Within PBE0-D3(BJ), the gas-phase reaction MoF6 + SiH4 → MoHF5 + SiH3F is found to have an absolute value of the TS imaginary frequency of 242 cm^-1, a length of the Si-H bond being cleaved at the first-order saddle point of 1.613 Å, a length of the Mo-F bond being cleaved at the first-order saddle point of 2.020 Å, a length of the incipient Mo-H bond at the first-order saddle point of 1.850 Å and a length of the incipient F-Si bond at the first-order saddle point of 1.993 Å. the gas-phase reaction SiMe3(OEt) + H2O → SiMe2(OH)(OEt) + CH4 was studied in PBE0-D3(BJ), where its absolute value of the TS imaginary frequency equals 861 cm^-1, its length of the O-H bond being cleaved at the first-order saddle point equals 1.081 Å, its length of the Si-C bond being cleaved at the first-order saddle point equals 2.233 Å, its length of the incipient C-H bond at the first-order saddle point equals 1.539 Å and its length of the incipient Si-O bond at the first-order saddle point equals 1.907 Å. the gas-phase reaction Zr(OtBu)4 + H2S → Zr(OtBu)3(SH) + tBuOH was studied in PBE0-D3(BJ), where its absolute value of the TS imaginary frequency equals 788 cm^-1, its length of the S-H bond being cleaved at the first-order saddle point equals 1.561 Å, its length of the Zr-O bond being cleaved at the first-order saddle point equals 2.095 Å, its length of the incipient O-H bond at the first-order saddle point equals 1.291 Å and its length of the incipient Zr-S bond at the first-order saddle point equals 2.959 Å. Within PBE0-D3(BJ), the gas-phase reaction Rh(acnac)3 + NH3 → Rh(NH2)(acnac)2 + Hacnac (acnac: 4-methylamino-3-penten-2-onato) is found to have an absolute value of the TS imaginary frequency of 609 cm^-1, a length of the N-H bond being cleaved at the first-order saddle point of 1.422 Å, a length of the Rh-N bond being cleaved at the first-order saddle point of 3.655 Å, a length of the incipient N-H bond at the first-order saddle point of 1.174 Å and a length of the incipient Rh-N bond at the first-order saddle point of 2.023 Å. the gas-phase reaction MoO2(acac)2 + NH3 → MoO2(NH2)(acac) + Hacac (acac: acetylacetonato) was studied in ωB97M-V, where its absolute value of the TS imaginary frequency equals 312 cm^-1, its length of the N-H bond being cleaved at the first-order saddle point equals 1.473 Å, its length of the Mo-O bond being cleaved at the first-order saddle point equals 3.866 Å, its length of the incipient O-H bond at the first-order saddle point equals 1.085 Å and its length of the incipient Mo-N bond at the first-order saddle point equals 2.063 Å. Within ωB97M-V, the gas-phase reaction SiI(CH3)3 → Si(CH2)(CH3)2 + HI is found to have a transition-state imaginary frequency, given as a positive number of 482 cm^-1, a transition-state C–H bond length for the bond being broken of 1.704 Å, a transition-state Si–I bond length for the bond being broken of 3.711 Å and a transition-state I–H distance for the bond being formed of 1.785 Å. the gas-phase reaction Hf(OMe)4 + H2O → Hf(OH)(OMe)3 + MeOH was studied in PBE0-D3(BJ), where its absolute value of the TS imaginary frequency equals 786 cm^-1, its length of the O-H bond being cleaved at the first-order saddle point equals 1.210 Å, its length of the Hf-O bond being cleaved at the first-order saddle point equals 2.162 Å, its length of the incipient O-H bond at the first-order saddle point equals 1.190 Å and its length of the incipient Hf-O bond at the first-order saddle point equals 2.206 Å. Within PBE0-D3(BJ), the gas-phase reaction PH2(NiPr2) → PH2(NHiPr) + propene is found to have an absolute value of the TS imaginary frequency of 1227 cm^-1, a length of the C-H bond being cleaved at the first-order saddle point of 1.656 Å, a length of the N-C bond being cleaved at the first-order saddle point of 1.701 Å and a length of the incipient N-H bond at the first-order saddle point of 1.153 Å. the gas-phase reaction ZrCp2Cl2 + HF → ZrCp2FCl + HCl was studied in PBE0-D3(BJ), where its absolute value of the TS imaginary frequency equals 171 cm^-1, its length of the F-H bond being cleaved at the first-order saddle point equals 1.112 Å, its length of the Zr-Cl bond being cleaved at the first-order saddle point equals 3.094 Å, its length of the incipient Cl-H bond at the first-order saddle point equals 1.565 Å and its length of the incipient Zr-F bond at the first-order saddle point equals 2.173 Å. Within PBE0-D3(BJ), the gas-phase reaction SnMe(NMe2)3 + HF → SnF(NMe2)3 + CH4 is found to have an absolute value of the TS imaginary frequency of 1028 cm^-1, a length of the F-H bond being cleaved at the first-order saddle point of 1.169 Å, a length of the Sn-C bond being cleaved at the first-order saddle point of 2.379 Å, a length of the incipient C-H bond at the first-order saddle point of 1.377 Å and a length of the incipient Sn-F bond at the first-order saddle point of 2.291 Å. the gas-phase reaction ZrCl4 + HF → ZrFCl3 + HCl was studied in PBE0-D3(BJ), where its absolute value of the TS imaginary frequency equals 467 cm^-1, its length of the F-H bond being cleaved at the first-order saddle point equals 1.205 Å, its length of the Zr-Cl bond being cleaved at the first-order saddle point equals 2.661 Å, its length of the incipient Cl-H bond at the first-order saddle point equals 1.496 Å and its length of the incipient Zr-F bond at the first-order saddle point equals 2.089 Å. Within PBE0-D3(BJ), the gas-phase reaction HfCl4 + H2S → HfCl3(SH) + HCl is found to have an absolute value of the TS imaginary frequency of 167 cm^-1, a length of the S-H bond being cleaved at the first-order saddle point of 1.830 Å, a length of the Hf-Cl bond being cleaved at the first-order saddle point of 2.766 Å, a length of the incipient Cl-H bond at the first-order saddle point of 1.424 Å and a length of the incipient Hf-S bond at the first-order saddle point of 2.546 Å. Within PBE0-D3(BJ), the gas-phase reaction InMe2(iPr) → InHMe2 + propene is found to have an absolute value of the TS imaginary frequency of 915 cm^-1, a length of the C-H bond being cleaved at the first-order saddle point of 1.647 Å, a length of the In-C bond being cleaved at the first-order saddle point of 2.399 Å and a length of the incipient In-H bond at the first-order saddle point of 1.882 Å. Within PBE0-D3(BJ), the gas-phase reaction SiH3(tBu) → SiH2 + isobutane is found to have an absolute value of the TS imaginary frequency of 1056 cm^-1, a length of the Si-H bond being cleaved at the first-order saddle point of 1.489 Å, a length of the Si-C bond being cleaved at the first-order saddle point of 2.375 Å and a length of the incipient C-H bond at the first-order saddle point of 1.607 Å. Within PBE0-D3(BJ), the gas-phase reaction Si(OMe)3(OtBu) → Si(OH)(OMe)3 + Me2C=CH2 is found to have an absolute value of the TS imaginary frequency of 1290 cm^-1, a length of the C-H bond being cleaved at the first-order saddle point of 1.235 Å, a length of the O-C bond being cleaved at the first-order saddle point of 2.242 Å and a length of the incipient O-H bond at the first-order saddle point of 1.452 Å. Within PBE0-D3(BJ), the gas-phase reaction Ba(NEtMe)2 → BaH(NEtMe) + MeN=CHMe is found to have an absolute value of the TS imaginary frequency of 116 cm^-1, a length of the C-H bond being cleaved at the first-order saddle point of 2.610 Å, a length of the Ba-N bond being cleaved at the first-order saddle point of 2.757 Å and a length of the incipient Ba-H bond at the first-order saddle point of 2.344 Å.